DFT results

Compound & Symmetry & System & Method & Remark & Result & observed \\
\hline
SrHfSe6 & - & sheet & DFT (PBEsol) & - & average nearest-neighbor distance 2.770 Å; separation of the outermost nuclei along the surface normal 8.679 Å; unit-cell parameter a 3.857 Å; average distance from the Se site to its first coordination shell 2.932 Å & - \\
fluorite-type NiSi$_2$ & - & - & PET-OMat-S (machine-learned potential) & without LO-TO splitting & highest phonon wavenumber at q = 0 (without LO–TO splitting) 300 cm-1 & - \\
Pr$_5$Fe$_2$In$_4$ & Pbam, no. 55 & - & DFT (PBE) & - & mean atomic volume 26.4 A^3/atom & - \\
GeSb$_2$Se$_4$ & - & 2D slab & revPBE & doubtful & electron affinity χ 5.56 eV & - \\
CoAl & P6$_3$/mmc, no. 194 & - & DFT (PBEsol) & - & unit-cell parameter a 2.681 Å; unit-cell parameter c 7.652 Å; mass density 5.988 g/cm3; average nearest-neighbor distance 2.461 Å & CoAl (cubic, Pm-3m): density 6.04 g/cm³ (theoretical density) \\
LiCuIBr & P3m1, no. 156 & - & DFT (PBEsol) & - & formation energy from the elements -0.94 eV/atom & - \\
γ-MgH$_2$ & Pbcn, no. 60 & -2% (001) biaxial strain & DFT (PBE) & - & lowest Γ-point phonon frequency excluding acoustic modes (imaginary reported as negative) 185.7 cm-1; one-third of the trace of the high-frequency dielectric tensor 4.045; direction-averaged n(0) 2.011 & unstrained MgH2 (P42/mnm): refractive index 1.96 (at 589 nm, greatest principal value) \\
B2 AlRh & - & in the MnRh lattice & PET-OMat-S (machine-learned potential) & - & polycrystalline longitudinal sound velocity 5.987 km/s; transverse sound velocity v$_t$ of the polycrystalline aggregate 3.286 km/s; Debye temperature from elastic constants 453.6 K & - \\